Calculated properties

Formula  Space group  Case  Functional  Remark  Result
MnFe₂Co(110) slab  P4mm, tetragonal  film thickness 7.9 Å  RPBE  -  D(E) averaged from about 0.2 eV below to about 0.2 eV above EF 1.159 states/eV per atom; near-EF spin polarization 12.76 %; highest spin magnetic moment among all atomic sites 3.015 μ_B
IrTe2  P-3m1  -  PET-MAD-S 1.6 (machine-learned potential)  -  formation enthalpy -0.31 eV/atom
B₂NP(11-20) slab  R3m, rhombohedral  film thickness 8.7 Å  PET-OMAD-S (machine-learned potential)  -  surface energy σ 0.72 J/m^2
InGaAlN3  P3m1  (11-20) surface, 4.9 Å film  HSE06@PBE  -  calculated smallest valence-to-conduction band gap at the same k-point 1.915 eV
Ga2TeSe  P3m1  sheet, 4 layers  PBE+D3(BJ)  -  cleaving energy 0.34 J/m^2
SbO  Pm-3m, cubic  -  DFT-PBEsol  -  D(E) averaged from about 0.4 eV below to about 0.4 eV above EF 0.237 states/eV per atom
In₂GaAsSb₂(010) slab  Imm2, orthorhombic  film thickness 8.6 Å  DFT-PBEsol  -  E_vac − EF 4.55 eV
ordered Hf₀.₂₅Zr₀.₇₅O₂  Pmm2, orthorhombic  vanadium on the Zr site (site 2 of 2), 1 in every 12 substituted  DFT (r2SCAN)  -  total spin moment per cell 1 μ_B; highest spin magnetic moment among all atomic sites 0.769 μ_B
ordered Ta₀.₅Nb₀.₅N  Pmc2₁, orthorhombic  -  PET-OMAD-S (machine-learned potential)  -  bulk elastic modulus 232 GPa
tetragonal SrTiO₃  -  point defect N_O (6-fold site), N doping level: 4.17%  DFT (LDA)  -  a 5.441 Å; c lattice constant 7.777 Å; average distance from the dopant site to its 2 nearest neighbors 1.930 Å; change in average atomic volume 0.549 %
CdSe  -  (110) film, about 13 Å thick, with S for the outermost Se  MS2  -  electron affinity 4.55 eV
TiRuNiAl(110) slab  P4mm, tetragonal  film thickness 8.6 Å  DFT-PBE  doubtful: it includes the strain energy of another functional's geometry  surface energy σ 1.85 J/m^2